compound & symmetry & theory & result \\
\hline
CaIrCl$_{6}$ & C2/m & r2SCAN+rVV10 & formation energy -1.40 eV per atom \\
YF3 & P63/m & r2SCAN + spin-orbit coupling & valence spin splitting 0.00 meV; valence spin splitting coefficient α 0.00 eV Å; conduction spin splitting 0.00 meV; conduction spin splitting coefficient α 0.00 eV Å \\
C$_{13}$H$_{9}$N$_{3}$O$_{4}$Se & P-1 & r2SCAN + spin-orbit coupling & r2SCAN gap with the coupling 2.34 eV \\
Rb4ThO4 & C2/m & r²SCAN & volume 23.0 Å³ per atom \\
Na$_{5}$InCl$_{8}$ & Cmmm & r2SCAN+rVV10 & mean electron effective mass 1.10 electron masses \\
PdAu$_{3}$In$_{3}$Sn$_{3}$ & P3m1 & r²SCAN & permittivity at 633 nm (ε1) -20; permittivity at 633 nm (ε2) 29 \\
ordered BaZn$_{2}$Ge$_{1.5}$Si$_{0.5}$ & P-4m2 & r²SCAN & unscreened plasma energy of free electrons 4.68 eV; least unscreened plasma energy over polarisations 2.01 eV; lowest plasmon 12.32 eV; sunlight absorbed by an opaque piece 45 %; daylight through a 10 nm film 21 %; width of hyperbolic range 0.38 eV \\
Ta3Al2C & P4132 & r²SCAN & elastic constant (C11) 374 GPa; elastic constant (C12) 142 GPa; elastic constant (C44) 147 GPa \\
Ba$_{2}$Mg$_{3}$Ga & R-3m & r²SCAN & nearest neighbours (Mg–Mg) 3.18 Å; nearest neighbours (Mg–Ga) 3.23 Å; nearest neighbours (Ba–Ga) 3.72 Å \\
Tl$_{2}$Bi$_{8}$S$_{13}$ & C2/m & r2SCAN+rVV10 & volume 26.7 Å³ per atom \\
CsAgNpCl$_{6}$ & Imma & r2SCAN+U & volume 35.9 Å³ per atom \\
YCo$_{2}$NiGa$_{4}$ & R-3m & r²SCAN & net magnetic moment 0.00 μB per atom \\
NbNiSn & P6$_{3}$/mmc & r²SCAN & states at the Fermi level per eV per atom of its element (Nb 4d) 1.27; states at the Fermi level per eV per atom of its element (Ni 3d) 0.55; states at the Fermi level per eV per atom of its element (Sn 5s) 0.012; states at the Fermi level per eV per atom of its element (Sn 5p) 0.12 \\
Ca2Ag3AlGe4 & P-4m2 & r²SCAN & mean Bader basin volume (Ca) 14.6 Å³; mean Bader basin volume (Ag) 22.3 Å³; mean Bader basin volume (Al) 10.1 Å³; mean Bader basin volume (Ge) 24.2 Å³ \\
TiCu$_{9}$In$_{2}$ & R-3m & r²SCAN & quadrupole coupling size (In) 19.7 MHz; highest NQR line (In) 3.29 MHz \\
LuSBr & Pmmn & r2SCAN+rVV10 & mean Bader basin volume (Lu) 13.8 Å³; mean Bader basin volume (S) 30.3 Å³; mean Bader basin volume (Br) 38.3 Å³ \\